At the PW91 level, c-BN (under biaxial strain of +1% in the (111) plane, other dimensions fixed) shows an effective mass of electrons of 0.39 m_e. At the PBEsol level, Zn₂SSe (space group #156) (biaxial ε_∥ = +1.6%, (0001) plane) shows a lowest optical phonon frequency at Γ (imaginary shown as negative) of 59.43 cm⁻¹.